Computed values

When the reaction C6H15Si* + H2O → C6H16OSi + H* at a full inhibitor layer of butyl(dimethylamino)dimethylsilane (bound by SiMe2(nBu)(NMe2) + H* → SiC6H15* + C2H7N; 2.5 per nm²) on a-HfO2 with an OH site density of 6.7 sites/nm² (A = 1.19 nm² per cell) is calculated with optB88-vdW//r2SCAN+rVV10 (remark: r2SCAN+rVV10 missed its lab check on layers' densities and losses; one patch of a glass that a learned potential made; the saddle may be that of another motion), the activation barrier (from the adsorbed state) is 1.18 eV and the transition-state energy (relative to the separated reactants) is 0.20 eV.
When the reaction MoO2(acac)2 → C10H13MoO6* + H* (by C-H scission, with the H going to the surface's N; MoO2(acac)2 = bis(acetylacetonato)dioxomolybdenum) on bare TiN(100) (1.78 nm² cell) is calculated with rev-vdW-DF2//r2SCAN+rVV10 (remark: r2SCAN+rVV10 missed its lab check on barriers; crowded by its periodic images; the adsorbed molecule has a nearly broken bond), the activation barrier (from the adsorbed state) is 1.10 eV.